Calculated properties

Q: What does r2SCAN+rVV10 give for the band of the O-H stretch of weakly hydrogen-bonded OH bonded to Ru and Si (one mode per cell) at the reacting site after the step O-Ru(EtCp)* + N2H4 → O-Ru(NHNH2)* + EtCpH (earlier: Ru(EtCp)(dmpd) binds at O-H and loses dmpd as Hdmpd; dmpd = 2,4-dimethylpentadienyl) on α-cristobalite SiO2(101) with 4.9 single silanols per nm² (1.6 nm² cell) (remark: such values missed their lab check in r2SCAN+rVV10; the product may have lower forms; rough for a hydrogen-bonded group)?
A: The anharmonic wavenumber (Morse estimate) is 3370 cm-1.

Q: What does r2SCAN+rVV10 give for the band of the N-H stretch of weakly hydrogen-bonded NH bonded to Al and Hf (one mode per cell) at the reacting site after the step N-H* + Hf(NMe2)4 → N-Hf(NMe2)3* + HNMe2 on AlN(10-10) passivated with one NH2 group on every outermost Al and one H atom on every outermost N (cell area 0.9 nm²) (remark: noisy force constants; the product may have lower forms; rough for a hydrogen-bonded group)?
A: The anharmonic wavenumber (Morse estimate) is 3241 cm-1.